Simulation summary

compound & space group & method & bulk modulus [GPa] \\
\hline
Ba$_2$ZrNbO$_6$ & Fm-3m & DFT-LDA & 187 \\